Computed values

Crystal  Symmetry  System  Method  Remark  Result  experiment
intermetallic Fe3Pd(010)  Cmmm, #65  6.3 Å thin film  PBE  -  net magnetic moment 2.17 μB/atom  -
intermetallic ScTaMo4  F-43m, #216  Hf-for-Sc substitution (Hf(Sc)), site fraction 1/4  SCAN  doubtful: it includes the strain energy of another functional's geometry  substitution energy -0.32 eV  -
WCo3  Pmmm  -  PBE  -  net magnetic moment 0.56 μB/atom  -
scandium aluminum indium nitride (Sc3AlInN5)  Imm2, #44  -  PBEsol  -  mean electron effective mass 0.31 m_e  -
BaCu2Ga  R-3m  -  PBEsol  -  calculated band gap 0.00 eV  -
sodium platinum hydride (Na2PtH6)  Fm-3m, #225  (110) surface plane, 5.1 Å thin film  LDA  -  electron affinity 2.27 eV  -
intermetallic Fe3Co(010)  Cmmm, #65  4.0 Å thin film  PBEsol  -  net magnetic moment 2.39 μB/atom  -
As4Ga5Sb  Cm, #8  neutral Sb-on-As antisite defect (Sb(As)) (site 2 of 4), 30-atom simulation cell  HSE06@PBE  -  calculated widest gap near the Fermi level 1.090 eV; calculated gap between filled and empty levels 1.090 eV  -
molybdenum diselenide (MoSe2)  P21/m, #11  -  PBE+D3(BJ)  -  volume 20.1 Å³/atom  -
hafnium titanium silicide (HfTiSi4)  Amm2, #38  -  PBEsol  -  density of states within about 0.2 eV of the Fermi level 0.231 states/eV per atom  -
silicon carbide (SiC)  P-6m2, #187  neutral O interstitial (O(i)), Si-rich environment, 36 atoms per supercell  rev-vdW-DF2  -  formation energy -3.04 eV  -
Co3Ni4Cu3  P3m1  Fe substituting for Co (next to 6 Co and 6 Ni), 16.7% Fe  PBEsol  -  lattice constant a 2.469 Å; lattice constant c 20.25 Å; mean distance from the doped site to its 12 nearest neighbours 2.461 Å; change in volume per atom 0.273 %  -
Mg3Zn2HgO6  C2  (100) surface, 9.8 Å film  PBE  -  ionization energy 5.94 eV  -
Sb2SeTe2  Pm, #6  2D slab, 1 ML  HSE06@PBE  doubtful  ionization energy 5.25 eV  -
intermetallic AuSn4  -  slab model of the (001) surface, approximately 10 Å thick  optB88-vdW  -  density of states within about 0.2 eV of the Fermi level 0.456 states/eV per atom  -
ZrVC2  P4/mmm  (110) surface, 8.9 Å film  PBEsol  -  mean distance to the nearest neighbour 2.110 Å; distance between the film's outermost nuclei 6.725 Å; shortest distance between two atoms 1.928 Å  -
Al2AsN  P3m1, #156  -  PBEsol  -  volume 16.0 Å³/atom  -
TiMoN2  P-6m2  (11-20) surface, 4.3 Å film  PBE  -  density of states within about 0.2 eV of the Fermi level 0.816 states/eV per atom  -
yttrium scandium indium nitride (YSc2InN4)  I-4m2, #119  Zn-for-In substitution (Zn(In)), 1-in-5 doping, with -0.75% equibiaxial strain parallel to (001)  r2SCAN+D3(BJ)  doubtful  net spin moment of the cell 0.269 μB; largest spin moment on one atom 0.030 μB  -
Ta2Ga3  P4/m  Hg substituting for Ga (next to 4 Ga and 8 Ta), 1 in 18  PBE  -  density of states within about 0.4 eV of the Fermi level 0.443 states/eV per atom  -
Al2AsP(110)  Pmn21, #31  6.8 Å thin film  r²SCAN  -  surface energy 0.81 J/m2  -
CdSe3Te3Zn5  Cm, #8  -  PBE  -  mean electron effective mass 0.10 m_e  -
Ge4Se2SnTe3  Cm, #8  neutral Te vacancy (V(Te)) (site 1 of 3), 30-atom simulation cell  PBEsol  -  calculated gap between filled and empty levels 0.000 eV  -
4H-ZnS  P63mc  (11-20) surface, 9.5 Å film  LDA  -  ionization energy 6.15 eV  ZnS (phase not stated): ionisation energy 7.5 eV